DFT results

| formula | space group | case | theory | remark | result | experiment |
|---|---|---|---|---|---|---|
| La2MnNiO6 | P21/c | - | BEEF-vdW | - | largest local magnetic moment (spin contribution) 2.836 μB | La2MnNiO6 (double perovskite): ordered moment 3 μB (ceramic, for Mn, neutron diffraction) |
| Ca2HfPbO6(010) | P21/c | 5.8-Å-thick slab | r2SCAN+rVV10 | - | calculated minimum direct band gap 2.320 eV | - |
| SrPtO3 | Cmcm | neutral Pt monovacancy, 30 atoms per supercell, pure elements as reference | LAK | doubtful: it includes the strain energy of another functional's geometry | formation energy E_f 4.8 eV | - |
| CsICl6 | R-3m | - | PET-OMat-S (machine-learned potential) | - | volume per atom 37 Å³/atom | - |
| Nb6CuAsP | P-6 | - | MACE-MPA-0 (machine-learned potential) | - | volume per atom 16 Å³/atom | - |
| ordered Hf0.25Zr0.25Ti0.5S2 | P-1 | - | HSE06+D3 | doubtful: the cell and its end members may not have kept one structure | excess enthalpy over a mechanical mixture of C2/m ZrTiS4 and C2/m HfTiS4 0.364 meV atom⁻¹ | - |
| InPS3 | Immm | - | r2SCAN | - | volume per atom 25 Å³/atom | - |
| Zr2Ni2Li | P4/mbm | - | r2SCAN+rVV10 | - | density of states N(E) averaged over approximately EF ± 0.4 eV 0.715 states/eV per atom | - |
| Ag2H2F5(100) | Immm | 3.5-Å-thick slab | HSE06 | - | calculated bandgap energy 0.0 eV | - |
| ordered GaTe0.5Se0.25S0.25 | - | neutral Ga monovacancy (site 5 of 8) in a sheet, 32 atoms per supercell, pure elements as reference | r2SCAN+D3(BJ) | doubtful: it includes the strain energy of another functional's geometry | formation energy E_f 2.6 eV | - |
| Mn3Co | Pm-3m | Ru substitutional on Co, 1 in every 8 substituted | PBEsol | doubtful | cell length a 3.455 Å; average distance from the impurity site to the 12 nearest atoms 2.495 Å; volume change per atom 1.318 % | - |
| In5N3P2 | R3m | neutral P monovacancy (site 1 of 2), 30 atoms per supercell, pure elements as reference | PBEsol | doubtful: it relaxed to a cell whose proportions differ from the given one's by over 8% | formation energy E_f 0.4 eV | - |